DFT results

| Crystal | Space group | System | Method | Result |
|---|---|---|---|---|
| Mg<sub>2</sub>CdZn<sub>2</sub>S<sub>5</sub> | No. 119 | (100) face, 7.8 Å film | HSEsol | ionization energy 6.76 eV |
| LaTi<sub>2</sub>Ga<sub>4</sub> | - | (100) surface slab, about 14 Å thick (on the ordered crystal's own axes) | HISS | density of states within about 0.2 eV of the Fermi level 0.682 states/eV per atom |
| ordered MoS<sub>1.5</sub>Se<sub>0.5</sub> | No. 26 | 2D slab, 2 layers | rVV10 | cleavage energy 0.49 J/m² |
| Ba<sub>2</sub>YAg<sub>3</sub>Bi<sub>4</sub> | No. 115 | neutral H interstitial (H<sub>i</sub>), 30-atom cell, from the pure elements | r²SCAN+D3(BJ) | formation energy -0.63 eV |
| YInI<sub>6</sub> | - | neutral Y-on-In antisite (YIn) in a sheet, 32-atom cell | HSE12s | ionization energy 7.29 eV |
| Sc<sub>3</sub>RuRh<sub>2</sub>Ga<sub>3</sub> | No. 189 | (10-10) face, 6.3 Å film | r²SCAN+SOC | work function 3.78 eV |
| LaRuFeP2 | I-4m2 | Hf substituting for La, 1 in 5 | r2SCAN meta-GGA | substitution energy 2.52 eV |
| Co<sub>2</sub>Pd<sub>3</sub>Ni | No. 8 | Ga substituting for Ni (GaNi), 1 in 6 | r2SCAN meta-GGA | density of states within about 0.4 eV of the Fermi level 0.840 states/eV per atom; spin polarisation near the Fermi level -63.92 %; net spin moment of the cell 32.77 μB; largest spin moment on one atom 2.177 μB |
| ScAg<sub>3</sub>Al<sub>2</sub> | No. 194 | neutral C interstitial (C<sub>i</sub>), 36-atom cell | DFT (PBEsol) | density of states within about 0.4 eV of the Fermi level 0.378 states/eV per atom |
| La<sub>6</sub>PSb<sub>5</sub> | No. 12 | - | HSEsol | density of states within about 0.4 eV of the Fermi level 0.100 states/eV per atom |
| Hf<sub>3</sub>ZrO | No. 221 | - | HSE12s | density of states within about 0.4 eV of the Fermi level 0.577 states/eV per atom |
| Y<sub>4</sub>PtAl<sub>3</sub> | No. 25 | Cu substituting for Pt (CuPt), 1 in 4 | HSE06 hybrid DFT | density of states within about 0.4 eV of the Fermi level 0.605 states/eV per atom |
| LaPd<sub>4</sub>In<sub>2</sub> | No. 139 | (101) face, 8.7 Å film | DFT (PBEsol) | work function 4.50 eV |
| La<sub>4</sub>HfAs<sub>5</sub> | No. 79 | Sn substituting for As (SnAs) (next to 2 Hf and 4 La), 1 in 15 | DFT (PBEsol) | substitution energy 1.81 eV |
| Ti<sub>4</sub>C<sub>2</sub>SSe | No. 187 | F substituting for S (FS), 1 in 4 | PBEsol+DMFT | largest lasting moment of a d shell in the paramagnet 0.094 μB; largest instantaneous moment of a d shell 1.561 μB |
| Sc2AlN3 | - | (100) film, about 11 Å thick ({211} on the underlying cubic axes), with Ga for the outermost Sc | DFT (PBEsol) | work function 4.79 eV |